DFT results

At the DFT (r2SCAN) level, a freestanding sheet of Mo<sub>2</sub>S<sub>2</sub>SeTe (remark: doubtful: two programs disagree under PBEsol) shows a freestanding-film absorptance A(589 nm) of 8.750 % and a freestanding-film absorptance A(193 nm) of 12.90 %.